Computed values

rVV10 gives MoO2Cl2 (Cc) a volume of 21.0 Å³ per atom.

HSE06 gives the (001) surface of LiAs (P21/c) (9.4 Å film) an ionization energy of 4.32 eV.